First-principles data

Compound	System	Functional	r(H–I) for the bond made in the reaction [Å]	H-I Mayer bond order (bond formed by the reaction)
the reactant complex of the gas-phase protolysis TaI5 + HN(CH3)2 → Ta(N(CH3)2)I4 + HI	singlet	ωB97X-D3(BJ)	2.92	0.00